Computed values

With r2SCAN+rVV10, we obtain for a top Mg atom (originally bonded to 5 F) carrying 1 NH2 (the surface has 1 F fewer) on MgF2(110) (1.58 nm² cell) (remark: a state may be metastable) a Bader charge of the Mg atom of 1.79 e, a total ligand charge from Bader analysis of -0.83 e, an outward atomic displacement of Mg of 0.14 angstrom, a shortest Mg–surface bond length of 2.02 angstrom and a number of surface atoms still bonded to the Mg atom of 5.